First-principles data

When Al substituting for Nb (7-fold site) in Nb5Te4 (space group I4/m) (6.67% Al) is calculated with OFR2 (remark: doubtful: the cells may differ in a second way, such as a distortion that only some of them made, so their differences needn't come from the stated change), the density of states N(E) averaged over approximately E_F ± 0.4 eV is 0.545 states/eV per atom.
We ran vdW-DF3-opt2 on 1T-ZrTe2 (space group P-3m1) (remark: doubtful) and found that its density of states N(E) averaged over approximately E_F ± 0.4 eV is 0.318 states/eV per atom.
When a vanadium substitutional on copper (site 2 of 2) in famatinite-type Cu3AsSe4 (16.7% V) is calculated with BEEF-vdW, the density of states N(E) averaged over approximately E_F ± 0.4 eV is 0.354 states/eV per atom.
We ran DFT (PBEsol) on Ti5Re3 (space group Pmm2) and found that its density of states N(E) averaged over approximately E_F ± 0.4 eV is 1.191 states/eV per atom, its isotropic shear modulus μ (Hill approximation) is 81.58 GPa, its Hill Young's modulus E_H is 213.7 GPa, its Poisson's ratio (Voigt–Reuss–Hill average) is 0.310, its polycrystalline longitudinal sound velocity is 5.230 km/s and its shear sound speed (polycrystalline) is 2.746 km/s.
When TiCu2Ni3 (space group Imm2) is calculated with hybrid DFT (HSE06), the density of states N(E) averaged over approximately E_F ± 0.4 eV is 0.407 states/eV per atom, the isotropic shear modulus μ (Hill approximation) is 68.38 GPa, the Hill Young's modulus E_H is 181.5 GPa, the maximum zone-centre vibrational frequency of the computational cell is 432.1 1/cm, the mixing energy relative to TiCu5 and TiNi5 in the F-43m structure is 8.947 meV per atom and the Poisson's ratio (Voigt–Reuss–Hill average) is 0.327.
We ran DFT (LDA) on a neutral Li-on-Co antisite in LiCo2O4 (space group Fd-3m) (28-atom cell) and found that its density of states N(E) averaged over approximately E_F ± 0.4 eV is 0.714 states/eV per atom, its degree of spin polarisation around E_F is -50.95 %, its total magnetic moment per cell is 5.606 Bohr magnetons and its maximum site-projected spin moment is 0.620 Bohr magnetons.
We ran rMS-RPBEl on lacunar spinel V4GaSe8 (space group F-43m) and found that its density of states N(E) averaged over approximately E_F ± 0.4 eV is 0.229 states/eV per atom, its degree of spin polarisation around E_F is -37.69 % and its maximum site-projected spin moment is 1.362 Bohr magnetons.
We ran DFT (PBEsol) on neutral antisite cobalt on the tin sublattice (Co_{Sn}) in La4CoSnBi (space group P21/m) (28-atom cell) (remark: doubtful: it relaxed to a cell whose proportions differ from the given one's by over 8%) and found that its density of states N(E) averaged over approximately E_F ± 0.4 eV is 0.735 states/eV per atom.
We ran r2SCAN+rVV10 on neutral antisite vanadium on the tantalum sublattice in TaVPt6 (space group P4/mmm) (32-atom cell) and found that its density of states N(E) averaged over approximately E_F ± 0.4 eV is 0.589 states/eV per atom, its degree of spin polarisation around E_F is 58.14 % and its maximum site-projected spin moment is 1.984 Bohr magnetons.
We ran DFT (r2SCAN) on Fe substituting for Sn in fluorite-type PtSn2 (space group Fm-3m) (1 in 16) and found that its density of states N(E) averaged over approximately E_F ± 0.4 eV is 0.333 states/eV per atom, its degree of spin polarisation around E_F is -10.10 %, its total magnetic moment per cell is 3.849 Bohr magnetons and its maximum site-projected spin moment is 3.414 Bohr magnetons.
We ran r2SCAN+D3(BJ) on Y substituting for Bi in La2BiO2 (space group I4/mmm) (1 in 5) and found that its density of states N(E) averaged over approximately E_F ± 0.4 eV is 0.196 states/eV per atom.
We ran hybrid DFT (HSE06) on a vanadium substitutional on tantalum (site 1 of 2) in Ta2W2MoSi10 (space group Fmm2) (1 in 6) and found that its density of states N(E) averaged over approximately E_F ± 0.4 eV is 0.182 states/eV per atom.
We ran DFT (PBEsol) on a neutral magnesium vacancy (V_{Mg}) (site 4 of 5) in CaMg14Hf (space group P4/mmm) (32-atom cell) and found that its density of states N(E) averaged over approximately E_F ± 0.4 eV is 0.607 states/eV per atom.
When an indium substitutional on aluminum (In_{Al}) in ZrNbAlC (space group P63mc) (1 in 8) is calculated with DFT (PBEsol), the density of states N(E) averaged over approximately E_F ± 0.4 eV is 0.352 states/eV per atom.
When Ge5Te6 (space group C2/m) is calculated with DFT (r2SCAN), the density of states N(E) averaged over approximately E_F ± 0.4 eV is 0.487 states/eV per atom.
We ran hybrid DFT (HSE06) on Zn substituting for Mg (4-fold site) in Ba2Mg3In4Al (space group C222) (1 in 9) and found that its density of states N(E) averaged over approximately E_F ± 0.4 eV is 0.376 states/eV per atom.